Within r²SCAN+rVV10//rev-vdW-DF2, the surface reaction TiBr4(ad) → TiBr3(ad) + Br(ad) on the Si termination of C54-TiSi2(111) in the presence of 10.3 preadsorbed Cl atoms per nm² (surface cell area 1.36 nm²) (remark: the same calculation in rev-vdW-DF2 missed its lab check on clean surfaces' barriers; the surface itself rearranges; the layer rearranges into a lower form than its reference; it may split as it lands; the layer has a lower arrangement that the search missed; the saddle has no imaginary mode on a rigid slab; counts from the reactant's rearranged layer; the top may be too high, as its layer is in a higher form than the reactant's; may include a further rebuilding of the surface) is found to have an intrinsic activation energy of the surface step, from the adsorbed reactant of 1.03 eV. A surface O atom (bonded to Si, and to Al of the adsorbate; 0.4 Å below the adsorbate-free surface's top heavy atom) beside the adsorbed product of the step O-AlCl2* + NH3 → O-AlCl(NH2)* + HCl (earlier: AlCl3 monomer binds at O-H and loses Cl as HCl) on hydroxylated α-cristobalite SiO2(101) (single silanols, 4.9 OH/nm²) (θ = 0.61 nm⁻²) was studied in HSE06 ΔSCF on r²SCAN+rVV10 geometries (remark: its lab check passed, but had no case like this; the product may have lower forms), where its E_B(O 1s) (adsorbate-free surface E_vac = 0, calibrated to one experimental line) equals 537.00 eV and its O 1s BE shift from the substrate signal equals -0.95 eV.